r²SCAN with semicore states run on a-Ga-Zn-O (cation ratio Ga:Zn = 1:1), O atom (bonded to 1 Ga and 3 Zn at 1.86 to 2.11 Å), non-defective cell, melt-quench realization 2 (remark: such values missed their lab check; a learned potential made the glass) finished: quadrupole coupling C_Q of ¹⁷O = 2.90 MHz
LAK on r²SCAN geometries run on non-crystalline In–Ga–Zn oxide with [In]:[Ga]:[Zn] = 5:1:6, O atom (bonded to 2 In and 2 Zn; 2.62 Å from the defect) at an O vacancy holding two H (charge +2; as one H on metal and a hydroxyl; the missing O was bonded to 2 In and 1 Ga; nearest metals Ga at 1.7 Å, In at 2.1 Å, Zn at 3.2 Å, In at 3.3 Å and Zn at 3.4 Å) (remark: such values missed their lab check; a learned potential made the glass; the sign means little, as η is near 1) finished: quadrupole coupling C_Q of ¹⁷O = -1.95 MHz
LAK on r²SCAN geometries run on non-crystalline In–Ga–Zn oxide with [In]:[Ga]:[Zn] = 3:1:2, O atom (bonded to 1 In and 4 Zn at 2.04 to 2.45 Å), non-defective cell, melt-quench realization 4 (remark: such values missed their lab check; a learned potential made the glass) finished: quadrupole coupling C_Q of ¹⁷O = -1.55 MHz
DFT (r2SCAN) run on non-crystalline In–Ga–Zn oxide with [In]:[Ga]:[Zn] = 1:1:2, O atom (bonded to 1 In, 1 Ga and 2 Zn; 3.58 Å from the defect) at interstitial H (charge -1; as H on metal; nearest metals Ga at 1.7 Å, In at 1.9 Å, Zn at 2.7 Å, In at 3.1 Å and Zn at 3.2 Å) (remark: such values missed their lab check; a learned potential made the glass; usually not the lowest form at this charge) finished: quadrupole coupling C_Q of ¹⁷O = 2.66 MHz, field-gradient asymmetry η = 0.41
DFT (r2SCAN) run on amorphous In-Ga-Zn oxide (In:Ga:Zn = 2:1:2), O atom (of a hydroxyl; neighbours Zn at 1.93 Å (which has 4 O), Zn at 2.07 Å (4 O), In at 2.43 Å (5 O); H at 0.979 Å; 0.98 Å from the defect) at interstitial H (charge +1; as a hydroxyl; nearest metals Zn at 2.4 Å, Zn at 2.5 Å, In at 2.8 Å, Ga at 3.0 Å and In at 3.1 Å) (remark: such values missed their lab check; a learned potential made the glass; the sign means little, as η is near 1) finished: quadrupole coupling C_Q of ¹⁷O = -5.18 MHz, field-gradient asymmetry η = 0.91
HSE06 on r²SCAN geometries run on a-In-Zn-O (cation ratio In:Zn = 1:1), O atom (bonded to 2 In and 1 Zn; 3.16 Å from the defect) at interstitial H (charge +1; as a hydroxyl; nearest metals Zn at 2.4 Å, In at 2.5 Å, Zn at 2.6 Å, In at 2.6 Å and In at 2.7 Å) (remark: such values missed their lab check; a learned potential made the glass; the sign means little, as η is near 1) finished: quadrupole coupling C_Q of ¹⁷O = -3.96 MHz
r²SCAN with semicore states run on amorphous Ga2O3, O atom (bonded to 3 Ga at 1.84 to 1.96 Å), non-defective cell, melt-quench realization 4 (remark: such values missed their lab check; a learned potential made the glass) finished: quadrupole coupling C_Q of ¹⁷O = 5.78 MHz
LAK on r²SCAN geometries run on low-density a-InGaZnO4 model with ρ = 5.24 g·cm⁻³, O atom (bonded to 3 In and 1 Zn; 2.85 Å from the defect) at an O vacancy (charge 0; the missing O was bonded to 2 In and 2 Zn; nearest metals In at 2.1 Å, In at 2.1 Å, Zn at 2.5 Å, Zn at 2.6 Å and Ga at 3.7 Å) (remark: such values missed their lab check; a learned potential made the glass; includes a lasting rearrangement of the glass) finished: quadrupole coupling C_Q of ¹⁷O = -1.99 MHz
LAK on r²SCAN geometries run on a-In-Zn-O (cation ratio In:Zn = 1:5), O atom (bonded to 4 Zn at 1.91 to 1.99 Å), non-defective cell, melt-quench realization 1 (remark: such values missed their lab check; a learned potential made the glass; the sign means little, as η is near 1) finished: quadrupole coupling C_Q of ¹⁷O = 1.32 MHz
DFT (r2SCAN) run on non-crystalline In–Ga–Zn oxide with [In]:[Ga]:[Zn] = 1:2:1, O atom (bonded to 2 Ga and 1 Zn at 1.82 to 2.05 Å), non-defective cell, melt-quench realization 3 (remark: such values missed their lab check; a learned potential made the glass) finished: quadrupole coupling C_Q of ¹⁷O = 4.84 MHz, field-gradient asymmetry η = 0.84
LAK on r²SCAN geometries run on non-crystalline In–Ga–Zn oxide with [In]:[Ga]:[Zn] = 1:4:1, O atom (bonded to 1 In and 2 Ga; 2.79 Å from the defect) at interstitial H (charge -1; as H on metal; nearest metals In at 1.9 Å, In at 2.0 Å, Zn at 2.8 Å, In at 2.9 Å and Ga at 3.2 Å) (remark: such values missed their lab check; a learned potential made the glass; usually not the lowest form at this charge) finished: quadrupole coupling C_Q of ¹⁷O = 4.20 MHz
r²SCAN with semicore states run on amorphous In-Ga oxide (In:Ga = 1:1), O atom (bonded to 2 In and 1 Ga at 1.85 to 2.13 Å), defect-free, quenched sample 2 (remark: such values missed their lab check; a learned potential made the glass) finished: quadrupole coupling C_Q of ¹⁷O = 5.36 MHz
DFT (r2SCAN) run on a-Ga-Zn-O (cation ratio Ga:Zn = 5:1), O atom (bonded to 3 Ga; 3.64 Å from the defect) at interstitial H (charge -1; as H on metal; nearest metals Ga at 1.7 Å, Ga at 2.0 Å, Ga at 2.5 Å, Zn at 2.9 Å and Ga at 3.1 Å) (remark: such values missed their lab check; a learned potential made the glass; usually not the lowest form at this charge) finished: quadrupole coupling C_Q of ¹⁷O = 4.56 MHz, field-gradient asymmetry η = 0.42
LAK on r²SCAN geometries run on non-crystalline In–Ga–Zn oxide with [In]:[Ga]:[Zn] = 2:1:3, O atom (bonded to 1 In, 2 Ga and 1 Zn; 3.35 Å from the defect) at interstitial H (charge +1; as a hydroxyl; nearest metals Zn at 2.5 Å, In at 2.7 Å, In at 2.7 Å, In at 2.7 Å and Zn at 2.9 Å) (remark: such values missed their lab check; a learned potential made the glass; includes a lasting rearrangement of the glass) finished: quadrupole coupling C_Q of ¹⁷O = 2.27 MHz
HSE06 on r²SCAN geometries run on a-In-Ga-O (cation ratio In:Ga = 3:1), O atom (bonded to 2 In and 1 Ga; 3.19 Å from the defect) (the higher in coupling of 2 such) at an O vacancy (charge 0; the missing O was bonded to 3 In and 1 Ga; nearest metals In at 1.9 Å, In at 2.2 Å, In at 2.5 Å, Ga at 3.1 Å and Ga at 3.5 Å) (remark: such values missed their lab check; a learned potential made the glass; it may ionize in a larger cell; includes a lasting rearrangement of the glass) finished: quadrupole coupling C_Q of ¹⁷O = 5.27 MHz
r²SCAN with semicore states run on non-crystalline In–Ga–Zn oxide with [In]:[Ga]:[Zn] = 4:2:3, O atom (bonded to 4 In at 2.12 to 2.46 Å), non-defective cell, melt-quench realization 2 (remark: such values missed their lab check; a learned potential made the glass) finished: quadrupole coupling C_Q of ¹⁷O = 5.32 MHz
DFT (r2SCAN) run on a-Ga-Zn-O (cation ratio Ga:Zn = 2:1), O atom (bonded to 3 Ga; 2.94 Å from the defect) at an O vacancy (charge 0; the missing O was bonded to 3 Ga; nearest metals Ga at 1.4 Å, Ga at 1.6 Å, Ga at 2.3 Å, Ga at 3.4 Å and Zn at 3.4 Å) (remark: such values missed their lab check; a learned potential made the glass) finished: quadrupole coupling C_Q of ¹⁷O = 6.31 MHz, field-gradient asymmetry η = 0.32
HSE06 on r²SCAN geometries run on non-crystalline In–Ga–Zn oxide with [In]:[Ga]:[Zn] = 3:1:1, O atom (bonded to 4 In at 2.06 to 2.51 Å), non-defective cell, melt-quench realization 3 (remark: such values missed their lab check; a learned potential made the glass) finished: quadrupole coupling C_Q of ¹⁷O = 2.85 MHz
LAK on r²SCAN geometries run on non-crystalline In–Ga–Zn oxide with [In]:[Ga]:[Zn] = 1:3:6, O atom (bonded to 2 Ga and 1 Zn at 1.84 to 1.97 Å), non-defective cell, melt-quench realization 3 (remark: such values missed their lab check; a learned potential made the glass) finished: quadrupole coupling C_Q of ¹⁷O = 5.00 MHz
HSE06 on r²SCAN geometries run on non-crystalline In–Ga–Zn oxide with [In]:[Ga]:[Zn] = 2:1:1, O atom (bonded to 3 In; 3.99 Å from the defect) at interstitial H (charge -1; as a hydroxyl; nearest metals Ga at 2.4 Å, Zn at 2.5 Å, In at 2.6 Å, Zn at 2.7 Å and Ga at 3.1 Å) (remark: such values missed their lab check; a learned potential made the glass; metals trap two of the electrons, and in HSE06 such forms are almost never as stable as charge +1; includes a lasting rearrangement of the glass; the sign means little, as η is near 1) finished: quadrupole coupling C_Q of ¹⁷O = 5.44 MHz
LAK on r²SCAN geometries run on amorphous In2O3, O atom (neighbours In at 2.05 Å (which has 4 O), In at 2.14 Å (4 O), In at 2.24 Å (6 O), In at 2.51 Å (6 O); 1.92 Å from the defect) at an O vacancy holding one H (charge -1; as H on metal; the missing O was bonded to 3 In; nearest metals In at 1.8 Å, In at 1.9 Å, In at 2.2 Å, In at 3.5 Å and In at 3.5 Å) (remark: such values missed their lab check; a learned potential made the glass; it may ionize in a larger cell; metals trap two of the electrons, and in HSE06 such forms are almost never as stable as charge +1) finished: quadrupole coupling C_Q of ¹⁷O = 3.69 MHz, field-gradient asymmetry η = 0.33
DFT (r2SCAN) run on non-crystalline In–Ga–Zn oxide with [In]:[Ga]:[Zn] = 10:1:1, O atom (bonded to 3 In and 1 Ga; 2.86 Å from the defect) at an O vacancy holding one H (charge +1; as H on metal; the missing O was bonded to 4 In; nearest metals In at 2.0 Å, In at 2.3 Å, In at 2.6 Å, In at 2.7 Å and Ga at 3.4 Å) (remark: such values missed their lab check; a learned potential made the glass) finished: quadrupole coupling C_Q of ¹⁷O = 1.24 MHz, field-gradient asymmetry η = 0.67
HSE06 on r²SCAN geometries run on non-crystalline In–Ga–Zn oxide with [In]:[Ga]:[Zn] = 1:3:2, O atom (bonded to 3 Ga and 1 Zn at 1.86 to 2.09 Å), non-defective cell, melt-quench realization 5 (remark: such values missed their lab check; a learned potential made the glass) finished: quadrupole coupling C_Q of ¹⁷O = -2.21 MHz
LAK on r²SCAN geometries run on non-crystalline In–Ga–Zn oxide with [In]:[Ga]:[Zn] = 1:1:4, O atom (bonded to 2 In, 1 Ga and 1 Zn; 3.67 Å from the defect) at an O vacancy holding one H (charge +1; as H on metal; the missing O was bonded to 1 In and 3 Zn; nearest metals Zn at 1.7 Å, Zn at 1.9 Å, In at 2.2 Å, Zn at 2.5 Å and Ga at 3.6 Å) (remark: such values missed their lab check; a learned potential made the glass) finished: quadrupole coupling C_Q of ¹⁷O = -2.93 MHz